Calculations on tetragonal GaMgSe2Br (space group I-42d, tetragonal) with r2SCAN+rVV10 yield an enthalpy of formation of -1.1 eV per atom. Calculations on CaHgSn (space group P63mc) with r2SCAN meta-GGA yield a compression modulus of 50 GPa.